Q: What does PBE+D3 give for Al2HgBa2O6 (R-3m)?
A: The E_form is -2.19 eV/atom.

Q: What does PET-OMat-S (machine-learned potential) give for Zn3Se2Te (P-3m1)?
A: The E_form is -0.32 eV/atom.

Task: estimate the GGA-PBEsol result for LuCsCl4 (R-3m).
Answer: E_form -2.16 eV/atom

Q: What does GGA-PBEsol give for Ca2Cs2Cl3Br3 (Pmm2)?
A: The E_form is -2.23 eV/atom.

Task: estimate the MACE-MPA-0 (machine-learned potential) result for Al3GaIn3As7 (R3m).
Answer: E_form -0.33 eV/atom

Task: estimate the r²SCAN result for ordered Cs0.5Na0.5I (P-3m1).
Answer: E_form -1.71 eV/atom

Q: What does DFT-LDA give for Cd2Nb2O7 (Fd-3m) (remark: doubtful: it includes the strain energy of another functional's geometry)?
A: The E_form is -2.44 eV/atom.

Task: estimate the PET-MAD-S 1.6 (machine-learned potential) result for LaCaNaI6 (P312).
Answer: E_form -1.86 eV/atom

Task: estimate the PET-OMat-S (machine-learned potential) result for CuMg2Ge (F-43m).
Answer: E_form 0.05 eV/atom

Q: What does GGA-PBEsol give for NaYGe2O6 (P4/mmm)?
A: The E_form is -2.22 eV/atom.

Q: What does RPBE give for TiZrHf2Si4 (Pmm2) (remark: doubtful: it includes the strain energy of another functional's geometry)?
A: The E_form is -0.45 eV/atom.

Q: What does PBE+D3(BJ) give for W3TaS6Te2 (P3m1)?
A: The E_form is -0.73 eV/atom.

Q: What does GGA-PBEsol give for CuAu-ordered Ga0.5Al0.5N?
A: The E_form is -1.06 eV/atom.

Q: What does PET-OMat-S (machine-learned potential) give for InScBaSi2 (Cmmm)?
A: The E_form is -0.31 eV/atom.

Task: estimate the GGA-PBE result for CuZr (P4/nmm) (remark: doubtful: it includes the strain energy of another functional's geometry).
Answer: E_form -0.11 eV/atom

Task: estimate the GGA-PBE result for Cr4NdP4 (P4_2/nmc).
Answer: E_form -0.49 eV/atom